Crystal	Case	Method	Remark	Isotropic part of the ¹¹⁵In hyperfine interaction [MHz]	¹¹⁵In anisotropic HF coupling A_aniso (A∥ = A_iso + 2A_aniso) [MHz]
cubic indium(III) oxide	Al_In-Mg_In associate, charge 0, spin 1/2, on the In site with 6 O at a mean 2.18 Å and the In site with 6 O at a mean 2.19 Å, about C1 symmetry, nucleus: In with 6 O at 2.10 to 2.28 Å, 4.67 Å from the atom with the most spin	r²SCAN on HSE06 geometries	a lower, rearranged state exists; the isotropic part lacks core polarization	-71.6	3.64